First-principles data

* AlSr<sub>3</sub>K<sub>3</sub>P<sub>4</sub> (P6<sub>3</sub>mc): r2SCAN+rVV10 shifted to the HSE06 gap n<sub>o</sub>(589 nm) 2.92, n (E ∥ c, λ = 589 nm) 2.84
* GaPbLiF<sub>6</sub> (P312): r2SCAN shifted to the HSE06 gap n<sub>o</sub>(589 nm) 1.59, n (E ∥ c, λ = 589 nm) 1.60
* ordered Ba<sub>0.5</sub>Ca<sub>0.5</sub>S (P6<sub>3</sub>/mmc): r2SCAN+rVV10 shifted to the HSE06 gap n<sub>o</sub>(589 nm) 2.22, n (E ∥ c, λ = 589 nm) 2.29
* SrSb<sub>2</sub>O<sub>4</sub> (C2/m): r2SCAN+rVV10 shifted to the HSE06 gap index of refraction at 6° to the a-axis for a wavelength of 589 nm 2.01, refractive index at 589 nm nearly normal to the ab plane 2.05, b-axis refractive index at 589 nm 2.16